Calculated properties

MgNb3Ru4 (space group #139) by r²SCAN => highest phonon energy 42 meV
LiLaGe2 (space group Pnma) by r²SCAN => highest phonon energy 48 meV
Y3Ni2Ga7 (space group Cmmm) by r²SCAN => highest phonon energy 36 meV
BaMgAgGe2 (space group I-4m2) by r²SCAN => highest phonon energy 31 meV
Au3TiTe4 (space group #215) by r²SCAN => highest phonon energy 29 meV
Zr6Pt7Al16 (space group #225) by r²SCAN => highest phonon energy 51 meV
orthorhombic tungsten diphosphide by PBEsol + SOC => highest phonon energy 68 meV
tungsten hemicarbide (W2C) (space group #60) by r²SCAN => highest phonon energy 91 meV